Simulation summary

Compound; Symmetry; Method; Computed band gap [eV]; lab value
ZrWGeS6; P3m1; MVS; 0.0; -
hexagonal delafossite ScCuO₂; -; WC; 2.3; ScCuO2 (phase not stated): optical gap = 3.3 eV